DFT results

- Ge1 Sb2 Ti5(101) surface (I4/mcm), t$_{film}$ = 9.2 Å: r2SCAN+D3(BJ)-ATM (remark: doubtful: it includes the strain energy of another functional's geometry) surface energy σ 1.78 J m⁻²
- K2MnCl4Br2 (I4/mmm): TM largest local magnetic moment (spin contribution) 2.888 μ_B
- Co1 Ni4 Pt3 (Cm): DFT-PBEsol a-axis lattice constant 15.20 Å, unit cell dimension b 3.707 Å, unit cell dimension c 3.590 Å
- Ag2 Al2 Sr1(100) surface (I4/mmm), t$_{film}$ = 8.7 Å: MACE-MPA-0 (machine-learned potential) surface energy σ 0.77 J m⁻²
- Sc5Ge2Te2 (Cmce), Si substituting for Ge, 1 in 8: DFT-PBEsol density of electronic states g(E) within roughly 0.4 eV on either side of the Fermi level 0.806 states/eV per atom
- Cu1 Dy1 Sn1 (P6$_3$mc): PBEsol+U density of electronic states g(E) within roughly 0.2 eV on either side of the Fermi level 1.805 states/eV per atom, spin polarisation near the Fermi level -82.83 %, largest local magnetic moment (spin contribution) 4.528 μ_B
- ordered Hf$_{0.6}$Zr$_{0.4}$N (Cm), neutral Hf on the Zr site (site 1 of 2), 30 atoms/cell: DFT-PBEsol density of electronic states g(E) within roughly 0.4 eV on either side of the Fermi level 0.337 states/eV per atom
- Se8 V3 W1, neutral missing Se atom (site 3 of 4) in a sheet, 36-atom cell, chemical potentials of the pure elements: MACE-MPA-0 (machine-learned potential) defect formation energy 2.02 eV